rhombohedral Lu2Sc2SiBiTe2 (space group R-3m) | r2SCAN | magnetization M: 0.00 μ_B/atom
AgBiHfTiO6 (space group R3) | r2SCAN | magnetization M: 0.00 μ_B/atom
cubic YSc7O7 (space group F-43m) | r2SCAN | magnetization M: 0.00 μ_B/atom
trigonal CaIn2Se3 (space group P-3m1) | r2SCAN+rVV10 | magnetization M: 0.00 μ_B/atom